Relaxed structures from a DFT study of SiHCl2 adsorbed on Si-terminated TaSi2(10-12) precovered with 7.9 Br per nm²

They can include metastable forms and reference structures, such as a clean host or a free molecule. Learned potentials proposed many of the starting structures, and made any amorphous part.

A slab (Br12Cl2HSi61Ta27), relaxed in rev-vdW-DF2 with the first 45 atoms held:
103
Lattice="14.3049 0 0 -4.6427 10.6756 0 0 0 25" pbc="T T F"
Si 10.787 1.638 6
Si 6.519 2.264 6.038
Si -0.298 5.197 6
Si 9.74 5.822 6.038
Si 2.923 8.755 6
Si -1.344 9.381 6.038
Si 13.721 0.529 6.488
Si 2.636 4.087 6.488
Si 5.857 7.646 6.488
Ta 8.317 0.564 6.88
Si 4.068 1.101 6.86
Ta 11.538 4.123 6.88
Si 7.289 4.66 6.86
Ta 0.454 7.681 6.88
Si 10.509 8.218 6.86
Ta 0.257 3.004 7.31
Ta 3.478 6.563 7.31
Ta 6.698 10.121 7.31
Ta 1.67 0.107 7.74
Ta 4.891 3.665 7.74
Ta 8.112 7.224 7.74
Si 9.069 3.049 7.759
Si -2.015 6.607 7.759
Si 1.205 10.166 7.759
Si 12.182 1.921 8.132
Si 1.098 5.48 8.132
Si 4.319 9.038 8.132
Si 6.761 2.045 8.581
Si 2.493 2.671 8.62
Si 9.981 5.604 8.581
Si 5.714 6.229 8.62
Si -1.103 9.162 8.581
Si 8.935 9.788 8.62
Si 9.695 0.936 9.069
Si -1.389 4.494 9.069
Si 1.831 8.053 9.069
Si 0.042 1.508 9.442
Si 3.263 5.067 9.442
Si 6.483 8.625 9.442
Ta 4.291 0.971 9.461
Ta 7.512 4.53 9.461
Ta 10.733 8.088 9.461
Ta 10.536 3.411 9.891
Ta -0.548 6.97 9.891
Ta 2.672 10.528 9.891
Ta 4.075 7.606 10.233
Ta 11.955 0.496 10.307
Ta 0.867 4.081 10.307
Si 8.277 7.025 10.301
Si -2.819 10.555 10.316
Si 5.081 3.469 10.353
Si 8.164 2.313 10.693
Si 11.401 5.876 10.683
Si 0.299 9.443 10.678
Si 12.777 3.102 11.147
Si 5.953 6.022 11.102
Si 2.677 2.451 11.21
Si 1.675 6.617 11.317
Si 9.116 9.549 11.253
Si 4.9 10.182 11.272
Si 8.909 4.908 11.688
Si 5.693 1.371 11.769
Si -2.226 8.464 11.78
Ta 0.283 1.433 11.944
Ta 6.718 8.47 11.948
Si 10.318 1.894 12.074
Ta 3.568 5.007 12.059
Si 2.422 9.06 12.141
Si -0.751 5.546 12.169
Ta 3.329 0.216 12.373
Ta 9.763 7.302 12.396
Ta 6.499 3.865 12.56
Ta 11.177 4.396 12.805
Si 4.327 7.879 12.794
Ta 0.031 8.046 12.803
Si 12.293 0.779 12.872
Ta 7.952 0.878 12.874
Si 0.836 3.916 12.959
Si 4.122 2.756 13.146
Si 7.427 6.294 13.157
Si -3.685 9.894 13.217
Si 8.845 3.207 13.473
Si -2.264 6.738 13.706
Si 0.955 10.312 13.702
Si -1.211 2.858 13.835
Si 5.153 5.979 13.942
Si 2.334 5.073 14.334
Br 7.1 9.732 14.316
Br 2.914 1.517 14.729
Br 1.475 7.218 14.916
Br 8.778 6.898 14.985
Br 5.983 3.119 15.13
Br 8.743 0.394 15.198
Br 10.12 3.842 15.305
Br -3.691 9.733 15.511
Br 13.35 2.076 15.968
Br 0.85 10.311 16.008
Br 5.185 6.615 16.107
Si -1.867 7.039 16.078
Br 2.49 4.311 16.448
H -1.053 8.226 16.432
Cl -0.813 5.334 16.588
Cl 10.885 6.965 17.467

A slab (Br12Cl2HSi61Ta27), relaxed in rev-vdW-DF2 with the first 45 atoms held:
103
Lattice="14.3049 0 0 -4.6427 10.6756 0 0 0 25" pbc="T T F"
Si 10.787 1.638 6
Si 6.519 2.264 6.038
Si -0.298 5.197 6
Si 9.74 5.822 6.038
Si 2.923 8.755 6
Si -1.344 9.381 6.038
Si 13.721 0.529 6.488
Si 2.636 4.087 6.488
Si 5.857 7.646 6.488
Ta 8.317 0.564 6.88
Si 4.068 1.101 6.86
Ta 11.538 4.123 6.88
Si 7.289 4.66 6.86
Ta 0.454 7.681 6.88
Si 10.509 8.218 6.86
Ta 0.257 3.004 7.31
Ta 3.478 6.563 7.31
Ta 6.698 10.121 7.31
Ta 1.67 0.107 7.74
Ta 4.891 3.665 7.74
Ta 8.112 7.224 7.74
Si 9.069 3.049 7.759
Si -2.015 6.607 7.759
Si 1.205 10.166 7.759
Si 12.182 1.921 8.132
Si 1.098 5.48 8.132
Si 4.319 9.038 8.132
Si 6.761 2.045 8.581
Si 2.493 2.671 8.62
Si 9.981 5.604 8.581
Si 5.714 6.229 8.62
Si -1.103 9.162 8.581
Si 8.935 9.788 8.62
Si 9.695 0.936 9.069
Si -1.389 4.494 9.069
Si 1.831 8.053 9.069
Si 0.042 1.508 9.442
Si 3.263 5.067 9.442
Si 6.483 8.625 9.442
Ta 4.291 0.971 9.461
Ta 7.512 4.53 9.461
Ta 10.733 8.088 9.461
Ta 10.536 3.411 9.891
Ta -0.548 6.97 9.891
Ta 2.672 10.528 9.891
Ta 0.871 4.1 10.261
Si 8.267 7.004 10.316
Ta 4.085 7.63 10.305
Si -2.83 10.544 10.311
Ta 11.948 0.514 10.372
Si 5.101 3.469 10.35
Si 8.219 2.276 10.707
Si 11.4 5.878 10.68
Si 0.288 9.441 10.686
Si 12.787 3.053 11.132
Si 1.686 6.639 11.118
Si 2.607 2.4 11.169
Si 5.947 6.002 11.155
Si 9.164 9.53 11.154
Si 4.875 10.174 11.343
Si 5.668 1.31 11.713
Si 8.917 4.917 11.703
Si -2.237 8.468 11.741
Ta 0.277 1.395 11.97
Ta 6.711 8.493 11.995
Si 10.418 1.858 12.11
Ta 3.486 5.019 12.08
Si 2.423 9.109 12.139
Si -0.687 5.418 12.173
Ta 3.288 0.215 12.384
Ta 9.734 7.332 12.418
Ta 6.491 3.807 12.573
Ta 11.207 4.376 12.776
Ta 0.013 7.949 12.764
Ta 7.846 0.929 12.88
Si 1.171 3.965 12.857
Si 4.041 7.597 12.942
Si 12.505 0.093 13.019
Si 4.101 2.679 12.991
Si 7.419 6.322 13.195
Si -3.771 9.88 13.315
Si 8.95 3.177 13.427
Si -2.291 6.685 13.493
Si 1.858 6.43 13.74
Si 0.943 10.169 13.741
Si -0.981 3.09 13.759
Si 5.711 8.569 14.336
Br 4.896 5.107 14.379
Br 3.138 1.651 14.83
Br 6.659 2.375 14.953
Br 8.886 7.026 15.01
Br 4.27 10.427 15.057
Br 11.995 0.816 15.152
Br 10.154 3.883 15.287
Br -1.126 7.545 15.267
Br -3.769 9.94 15.618
Br -0.273 3.458 15.936
Br 2.204 6.171 15.999
Br 1.011 10.018 16.043
Si 5.694 7.925 16.663
Cl 6.333 6.028 17.203
H 4.306 8.073 17.166
Cl 6.882 9.228 17.737

A slab (Br12Si60Ta27), relaxed in rev-vdW-DF2 with the first 45 atoms held:
99
Lattice="14.3049 0 0 -4.6427 10.6756 0 0 0 25" pbc="T T F"
Si 10.787 1.638 6
Si 6.519 2.264 6.038
Si -0.298 5.197 6
Si 9.74 5.822 6.038
Si 2.923 8.755 6
Si -1.344 9.381 6.038
Si 13.721 0.529 6.488
Si 2.636 4.087 6.488
Si 5.857 7.646 6.488
Ta 8.317 0.564 6.88
Si 4.068 1.101 6.86
Ta 11.538 4.123 6.88
Si 7.289 4.66 6.86
Ta 0.454 7.681 6.88
Si 10.509 8.218 6.86
Ta 0.257 3.004 7.31
Ta 3.478 6.563 7.31
Ta 6.698 10.121 7.31
Ta 1.67 0.107 7.74
Ta 4.891 3.665 7.74
Ta 8.112 7.224 7.74
Si 9.069 3.049 7.759
Si -2.015 6.607 7.759
Si 1.205 10.166 7.759
Si 12.182 1.921 8.132
Si 1.098 5.48 8.132
Si 4.319 9.038 8.132
Si 6.761 2.045 8.581
Si 2.493 2.671 8.62
Si 9.981 5.604 8.581
Si 5.714 6.229 8.62
Si -1.103 9.162 8.581
Si 8.935 9.788 8.62
Si 9.695 0.936 9.069
Si -1.389 4.494 9.069
Si 1.831 8.053 9.069
Si 0.042 1.508 9.442
Si 3.263 5.067 9.442
Si 6.483 8.625 9.442
Ta 4.291 0.971 9.461
Ta 7.512 4.53 9.461
Ta 10.733 8.088 9.461
Ta 10.536 3.411 9.891
Ta -0.548 6.97 9.891
Ta 2.672 10.528 9.891
Ta 4.079 7.607 10.233
Ta 11.959 0.5 10.321
Ta 0.862 4.079 10.299
Si 8.275 7.03 10.305
Si -2.821 10.558 10.319
Si 5.079 3.467 10.36
Si 8.158 2.313 10.696
Si 11.401 5.886 10.685
Si 0.297 9.434 10.674
Si 5.957 6.025 11.113
Si 2.678 2.443 11.214
Si 12.777 3.104 11.152
Si 1.687 6.635 11.327
Si 9.113 9.556 11.284
Si 4.899 10.182 11.274
Si 8.91 4.91 11.697
Si -2.241 8.456 11.737
Si 5.683 1.36 11.789
Ta 0.285 1.429 11.958
Ta 6.716 8.472 11.962
Si 10.31 1.898 12.066
Ta 3.56 5.009 12.075
Si -0.728 5.518 12.112
Si 2.401 9.055 12.182
Ta 3.326 0.204 12.382
Ta 9.771 7.302 12.396
Ta 6.501 3.865 12.565
Ta 11.192 4.41 12.822
Si 4.313 7.867 12.798
Ta -0.012 8.013 12.796
Si 12.289 0.846 12.918
Ta 7.946 0.877 12.879
Si 0.892 3.911 12.921
Si 4.119 2.759 13.162
Si 7.439 6.298 13.188
Si -3.667 9.865 13.255
Si 8.837 3.21 13.475
Si -2.194 6.797 13.624
Si 0.924 10.273 13.735
Si -1.161 2.942 13.84
Si 5.156 5.98 13.95
Br 7.095 9.752 14.325
Si 2.323 5.094 14.355
Br 2.913 1.504 14.735
Br 8.839 6.914 15.023
Br 1.212 7.068 15.013
Br 5.964 3.106 15.131
Br 8.726 0.398 15.204
Br 10.129 3.819 15.303
Br -3.708 9.744 15.554
Br -0.837 2.467 16.046
Br 0.833 10.26 16.036
Br 5.163 6.603 16.118
Br 2.447 4.29 16.461
